Calculated properties

According to SCAN+rVV10, PtSiO3 in C2/m (remark: doubtful) has a hole eff. mass (directional harmonic avg.) of 2.541 m0.
At the PBEsol level, BeAl2Te4 in I-4, tetragonal shows a cell volume per atom of 28.1 Å3/atom.